1. •Ge≡Ge3 defect near the GeO<sub>2</sub>/Ge(001) interface, 1.5 Å into the Ge from interface 2, total charge 0, reaction: Ge-H + H2O → Ge-OH + H2: DFT-HSE06 (remark: one path at one site in one model; not checked against measurements) E<sub>a</sub> (forward) 1.93 eV